## Li₁₈Cu₁₂P₁₃ (R3), wavelength: 633, thickness: 10
r²SCAN results
contrast of the reflectance between polarisations at 633 nm: 1 points
redness a* less yellowness b*: 50